crystal, symmetry, method, result
Ti2Ga5NaO12, "Pbam, no. 55", "an independent-particle absorption spectrum (r2SCAN, shifted to HSE06's gap)", double refraction for 589 nm light 0.091; index of refraction at 589 nm 2.00; calculated absorption onset relative to the band gap 0.11 eV
BaSO4, "I41/amd, no. 141", r2SCAN, electronic part of the relative permittivity (ε_el) 2.78; lowest optical phonon frequency at Γ -47 cm⁻¹; highest phonon frequency at Γ with the non-analytical term correction 1209 cm⁻¹
LuCoB2O6, "R-3, no. 148", r2SCAN, E_form -2.6 eV per atom
AuCs4Cl3, "P4/mmm, no. 123", HSE06, calculated E_g (direct) 3.35 eV
Cu2Si3P5, "C2, no. 5", PBEsol, "mean linear thermal expansion coefficient at room temperature (full QHA, PBEsol) 4.8 10⁻⁶/K; PBEsol percentage of the other modes' thermal expansion cancelled at room temperature by phonons that stiffen on expansion 19 %"
NbLiSi2, "I4/mmm, no. 139", r2SCAN, mass per unit volume 4.74 g/cm^3; energy above the convex hull of competing phases 168 meV per atom; atomisation energy per atom 4.64 eV per atom; D(E_F) 0.19 per eV per atom
SrTe2O6, "P3, no. 143", r2SCAN, energy above the convex hull of competing phases 88 meV per atom
SbSeI, "Pnma, no. 62", r2SCAN+rVV10, ε(0) 62